CH₂CHCHCH₂* → CH₂CHCHCH* + H* on Mo(110) by harmonic transition-state theory on r2SCAN+rVV10//rev-vdW-DF2 (remark: the same calculation in rev-vdW-DF2 missed its lab check on barriers) => decadic logarithm of the forward rate coefficient in s⁻¹ at 200 °C 6.9, decadic logarithm of the forward rate coefficient in s⁻¹ at 300 °C 8.0, decadic logarithm of the forward rate coefficient in s⁻¹ at 400 °C 8.8, log10 of the reverse rate constant in s⁻¹ at 300 °C, per site at unit coverages 3.0, log10 of the reaction probability per incident gas molecule at 300 °C 0.0
wurtzite AlN (space group P63mc), O on N's site next to a vacancy of Al, charge 0, spin 1, about Cs symmetry, nucleus: Al with 4 N at 1.83 to 1.92 Å, 4.54 Å from the atom with the most spin by DFT-HSE06 (remark: the isotropic part lacks core polarization) => smallest-magnitude principal component of A(²⁷Al) -3.56 MHz, ²⁷Al principal hyperfine constant Aii (middle in magnitude) -4.92 MHz, largest-magnitude principal value of the ²⁷Al hyperfine tensor -4.92 MHz
clean Ag(111), ordered monolayer of the thiol C12H26S (R-SH → RS* + ½ H2, R = dodecyl), 3.97 molecules per nm², 2 per cell by rev-vdW-DF2 (remark: this kind of calculation missed its lab check; without the metal adatoms that real thiolates bind; such tilts were far too large) => avg. tail tilt vs. surface normal 48 deg
relaxed-Si₀.₂₅Ge₀.₇₅(001)/SiO₂ heterostructure, Ge atom (bonded to 2 Si at 2.38 to 2.40 Å and 2 Ge at 2.44 to 2.46 Å; 2.4 Å into the Si0.25Ge0.75 from the interface) in a stack by HSE06 ΔSCF (remark: atoms' shifts narrowly missed their lab check; one small model of the interface; the alloy is an ordered stand-in) => Ge 2p core-level shift with respect to the mean binding energy in the Si₀.₂₅Ge₀.₇₅ interior -0.15 eV
rutile-phase TiO₂ containing 2 Al in place of Ti and 1 vacant O site per 16 formula units, lowest arrangement found, (110) film strained 50% of the way to the lattice of IrO2, space group Cm, the ideal rutile cell's axes a ≤ b by PBEsol on r2SCAN+rVV10 geometries (remark: not checked against measurements; the rutile cell can't hold a distortion that may lower it; for one orientation of the dopants) => mean Z*aa(O) -2.77 e, average Born dynamical charge of O along b -2.77 e, average Born effective charge of O along the c axis -3.23 e
gas-phase dissociative ionization e⁻ + AlHPh → AlPh⁺ + H + 2 e⁻ by B2GP-PLYP-D3(BJ)//ωB97X-D3(BJ) (remark: not checked against measurements) => minimum energy thermochemically required for the reaction at 0 K 9.42 eV
H-terminated Si(111) (one H per surface Si atom), ordered monolayer of the alkyne C12H5F17 (Si-H* + R-C≡CH → Si-CH=CHR*, R = 1H,1H,2H,2H-perfluorodecyl), 2.61 molecules per nm², 1 per cell by BEEF-vdW on rev-vdW-DF2 geometries (remark: not checked against measurements) => energy of reaction per attached molecule starting from the unfunctionalised substrate and the gas (negative if downhill) -2.70 eV
gas-phase dissociative electron attachment e⁻ + SeH(OiPr) → SeH⁻ + OiPr by ωB97M-V//ωB97X-D3(BJ) (remark: not checked against measurements) => minimum energy thermochemically required for the reaction at 0 K 0.08 eV
the reaction CCNH2* → CCNH* + H* on Ni/Si-terminated NiSi(111) by rev-vdW-DF2 (remark: this method missed its lab check) => forward barrier Ea,fwd, referenced to the adsorbed reactant 1.05 eV
otherwise clean Si(001)-(2×1) with one subsurface C atom directly below the reaction site, reaction H* + H* → H2(g) (recombinative desorption) at the two atoms of one dimer (Si-H and Si-H), 2.36 nm² cell by r2SCAN+rVV10 => R(H-H) in the transition-state geometry, new bond 0.94 Å, TS bond length of the shorter of the two Si–H bonds that are cleaved 1.70 Å, transition-state interatomic distance of the Si–H bond broken in the reaction, larger of two values 2.16 Å, lower bound on the imaginary mode frequency at the first-order saddle point 744 1/cm
clean Si(001)-2×1, reaction Sn (second layer) + Si (top layer) → Sn (top layer) + Si (second layer) (direct exchange between the top two layers; the two bonded atoms swap places directly, with no adatom or vacancy to help), 2.36 nm² cell by r2SCAN+rVV10 (remark: not checked against measurements; a bare dimer is flat rather than buckled in some state) => Ea 1.12 eV, activation energy of the reverse reaction 1.57 eV
clean wurtzite ZnO(101̄0) surface, reaction HfCl3* → HfCl2* + Cl* (further dissociation; following HfCl4 → HfCl3* + Cl*; the grafted Hf is bonded to three O of the surface), 1.34 nm² cell by ωB97M-V//r2SCAN+rVV10 (remark: not checked against measurements) => energy of reaction -0.44 eV, reaction energy for forming the product at the most favorable site found -1.99 eV
cubic indium oxide, fluorine–carbon defect pair (F_O–C_O), charge +1 by DFT-r2SCAN => q_Bader(In) for one atom 3.4 Å from the defect center 1.95 e, q_Bader(O) for one atom 3.5 Å from the defect center -1.28 e, net Bader charge of one indium atom located 3.6 Å from the center of the defect, for the lower-valued of 2 kinds of site there 1.72 e, In QTAIM charge (single atom, 3.6 Å from the defect centre, higher-valued of 2 site types there) 1.87 e, q_Bader(In) for one atom 3.7 Å from the defect center 1.93 e, q_Bader(O) for one atom 3.9 Å from the defect center -1.28 e
clean (001) surface of monoclinic HfO₂, ordered monolayer of the carboxylic acid C12H24O2 (R-COOH → RCOO* + H*, R = undecyl, H* on a surface anion), 2.53 molecules per nm², 2 per cell by BEEF-vdW on rev-vdW-DF2 geometries (remark: not checked against measurements; includes a rearrangement of the surface) => energy of reaction per attached molecule starting from the unfunctionalised substrate and the gas (negative if downhill) -2.70 eV
one F atom replacing one O atom in amorphous In-Ga-Zn oxide (In:Ga:Zn atomic ratio 1:1:2), at an O site originally bonded to Ga at 1.90 Å, Zn at 2.08 Å, In at 2.09 Å, Zn at 2.25 Å, Fermi level at the conduction band minimum, against ½F2 and ½O2 by DD-PBE0 (remark: a learned potential made the glass; not checked against measurements; one site in one model; the ion has left its site, so it's more like an interstitial near a neutral vacancy; includes a lasting rearrangement of the glass) => energy of formation for charge state -1 -0.44 eV
Ni2ZnGe (space group Fm-3m) by RPBE + Boltzmann transport (remark: the same calculation in r2SCAN missed its lab check; the mean free path is too short for Boltzmann transport to be reliable) => electron mean free path at 295 K, ρλ/ρph 2.39 nm, current-weighted electron mean free path at 295 K 2.95 nm
amorphous Ta2O5 with 4.7 OH per nm², methoxo(methyl)bis(methylcyclopentadienyl)hafnium adsorbed, 1.27 nm² cell by optB88-vdW//r2SCAN+rVV10 (remark: not checked against measurements; one patch of a glass that a learned potential made; the adsorbed molecule has a nearly broken bond; the slab has a lower form) => energy of molecular adsorption, with negative values meaning bound -2.05 eV
zirconium (space group P6₃/mmc), 1/3[1̄1̄23](112̄2) slip by DFT-r2SCAN (remark: not checked against measurements) => unstable SFE with out-of-plane relaxation only 1043 mJ/m², u_max/u_slip on the γ-line, with relaxation only perpendicular to the slip plane 0.69, τ_max (relaxed only along the normal) 9.12 GPa
tantalum disilicide (space group P6₂22), vacancy-mediated migration of tungsten, on Ta's site, paired with a vacancy of Ta, rich limits set by the pure elements or spontaneous vacancies, ignoring other compounds by RPBE on r2SCAN geometries (remark: the same calculation in r2SCAN missed its lab check; a lower path may be missing; diffusion in real samples may be far faster) => activation energy of diffusion with equilibrium vacancies, Ta-rich 8.29 eV, activation energy of diffusion with equilibrium vacancies, Si-rich 6.95 eV
Heusler Cu₂HfAl (space group Fm3̄m), r2SCAN structure by r2SCAN + spin-orbit coupling => vF (Fermi-surface average) 8.15 ×10⁵ m/s
O vacancy near the interface of amorphous Al₂O₃ on bixbyite In₂O₃(001), 1.1 Å into the amorphous Al2O3 from interface 2, total charge +1, reaction: H in the O vacancy → the vacancy + H on a nearby anion by r2SCAN + harmonic transition-state theory (remark: one path at one site in one model; an end point may not be fully relaxed; more than one step, with one saddle converged; the products have a lower arrangement; only H's modes are counted, with one too many at the saddle; no tunnelling; not checked against measurements) => factor by which the reverse reaction is faster with hydrogen than with deuterium at 125 °C 1.1, factor by which the reverse reaction is faster with hydrogen than with deuterium at 400 °C 1.1
Ta at the Σ3 (112) symmetric tilt boundary with a [11̄0] tilt axis in fcc copper, 1.6 solute atoms per nm² by RPBE (remark: the same calculation in r2SCAN missed its lab check) => segregation energy at the most stable site, relative to the most stable site in bulk Cu (negative = bound) -0.23 eV
carbon (space group Fd3̄m), in tension along [211], other stresses relaxed by HSE06 on r2SCAN geometries (remark: the same calculation in r2SCAN missed its lab check) => estimated ideal tensile strength σ_ideal at the r2SCAN peak-stress strain 103.4 GPa
gas-phase ligand exchange Ni(CH2CHCH2)Cp + AlCl3 → Ni(CH2CHCH2)Cl + AlCpCl2 by ωB97M-V//ωB97X-D3(BJ) => Eckart tunnelling correction κ for the highest-energy TS at 100 °C 1, Eckart tunnelling correction κ for the highest-energy TS at 200 °C 1, Eckart tunnelling correction κ for the highest-energy TS at 300 °C 1, Eckart tunnelling correction κ for the highest-energy TS at 400 °C 1
rock salt magnesium oxide, magnesium-site chromium, charge +1, 3 unpaired electrons, no free-carrier scattering, 1e20 defects/cm³ by r2SCAN + T-matrix and Boltzmann transport (remark: this method missed its lab check on dopants that give free carriers; the defect's scattering is probably a little low; leaves out scattering by the defect's spin or reorientation) => 200 K lattice thermal conductivity 76.6 W/m-K, 400 K lattice thermal conductivity 35.8 W/m-K, 600 K lattice thermal conductivity 22.7 W/m-K
the gas-phase reaction Zn(allyl)2 → Zn(allyl) + allyl by PBE0-D3(BJ) => closest Zn···C distance to the leaving ligand in the undissociated reactant 1.949 Å, longest Zn–C distance to the leaving group in the reactant 3.683 Å, total Mayer-Wiberg bond order to the leaving ligand 0.56, relaxed force constant of the bond that breaks 206 N/m, net Bader charge on the leaving group in the reactant -0.41 e, electronic dissociation energy to unrelaxed fragments 291 kJ/mol
ruthenium aluminide (space group Pm3̄m), chlorine at an interstitial site by PBEsol + defect scattering theory (remark: not checked against measurements) => residual resistivity per atomic percent in the dilute limit 5.18 μΩ cm per at.%
GaMe3 adsorbed on fluorinated α-Al2O3(0001), with 15.3 bridging F per nm², coverage 0.73 per nm², intact by r2SCAN+rVV10 => adsorbate net charge from Bader analysis 0.03 e, VL shift upon adsorption 0.03 eV
Zn-doped W(110) with 0.25 ML Zn substituted in the surface layer by r2SCAN+rVV10 (remark: the added element's arrangement is assumed) => work function Φ 4.8 eV
gaseous MnI(CO), name: carbonyliodomanganese by binary-encounter-Bethe (BEB) theory on Hartree-Fock orbitals with an ωB97M-V threshold (remark: not checked against measurements; Hartree-Fock's electronic state may differ from DFT's) => 50 eV total electron ionisation (EI) cross-section 10.6 Å², 70 eV total electron ionisation (EI) cross-section 10.9 Å², 100 eV total electron ionisation (EI) cross-section 10.4 Å², 200 eV total electron ionisation (EI) cross-section 8.29 Å², 500 eV total electron ionisation (EI) cross-section 4.97 Å², 1000 eV total electron ionisation (EI) cross-section 3.05 Å²
Si-N cleavage reaction in silicon nitride wet etching by aqueous HF₂⁻ (model cluster Si(NHSiH₃)₂F-NHSiH₃), 3 further explicit waters, etchant at 1 mol/L, associative path by ωB97M-V/SMD//B3LYP-D4 (remark: this method missed its lab check; ωB97M-V's Si-N barriers are far below those from measured etch rates) => gas-phase electronic energy term in the Gibbs free energy barrier ΔG‡ at 25 °C -104.3 kJ/mol, implicit-solvent correction to the activation free energy at 25 °C 83.4 kJ/mol, ZPE part of the Gibbs barrier (25 °C) 7.2 kJ/mol, thermal enthalpy contribution to the Gibbs free energy of activation at 25 °C 1.3 kJ/mol, −TΔS contribution to ΔG‡ at 25 °C 49.8 kJ/mol
amorphous In-Ga-Zn oxide (In:Ga:Zn = 5:1:6), Zn atom (bonded to 5 O at 1.94 to 2.33 Å), defect-free, quenched sample 1 by HSE06 on r2SCAN geometries (remark: such values missed their lab check; a learned potential made the glass) => electric quadrupole interaction constant C_Q(⁶⁷Zn) -21.2 MHz